Simulation summary

Q: What does PBEsol give for Re on W's site at the ⟨100⟩ edge dislocation in W (space group Im-3m) (Burgers vector ⟨100⟩, line along ⟨011⟩, glide plane (011), one defect per 8.9 Å of line)?
A: The distance from Re to its nearest atom (at the core) is 2.54 Å, the Löwdin charge of Re (at the core) is 0.17 e, the distance of its best site from the core's centre is 1.7 Å and the excess Voronoi volume of its best site in the clean core is -5.7 %.